## ordered GeSe0.25S0.75 (P-1, no. 2), Cr_{Ge} defect, chemically ordered alloy, 2i lattice site, coordination shell of 2 S and 1 Se with mean radius 2.48 Å
r²SCAN+rVV10 results
remark: this charge state isn't settled
distance from the Cr atom to its nearest neighbour, S (charge -2): 2.46 Å
displacement of the Cr atom from the lattice site (charge -2): 0.86 Å

## zinc-blende ZnS, Cr_{i} defect
DD-RSH-CAM results
distance from the Cr atom to its nearest neighbour, S (charge +2): 2.54 Å
distance from the Cr atom to its nearest neighbour, S (charge +1): 2.40 Å